Simulation summary

clean CoSi₂(111) with the surface stacking sequence Si/Co/Si, surface Co atom (bonded to 7 Si, and to Cl of the adsorbate; 0.5 Å below the adsorbate-free surface's top heavy atom) beside reacted WCl5 (split into Cl2W (on Co and Si), 2 × Cl (on Si) and Cl (on Co and Si)), adsorbed at an areal density of 0.91/nm² / RPBE ΔSCF on r2SCAN+rVV10 geometries (remark: its lab check passed, but had no case like this; other products may be lower) / core-level Co 2p3/2 binding-energy shift (relative to the substrate's own line): -0.21 eV
clean Co(0001) surface, surface Co atom (bonded to 9 Co, and to O of the adsorbate; 0.1 Å above the adsorbate-free surface's top heavy atom; one of 2 alike) beside intact adsorbed MeCHO, adsorbed at an areal density of 1.19/nm² / PBEsol ΔSCF on r2SCAN+rVV10 geometries (remark: about the mean of a spin-split line) / core-level Co 2p3/2 binding-energy shift (relative to the substrate's own line): -0.16 eV